amorphous Al2O3 with 7.2 OH per 100 Å² of surface, reaction OH* + ethanedithiol → C2H5S2* + H2O (ethanedithiol = 1,2-ethanedithiol), 1.11 nm² supercell / r2SCAN+rVV10 (remark: one patch of a glass that a learned potential made; the slab has a lower form) / length of the new Al-S bond in the product: 2.24 Å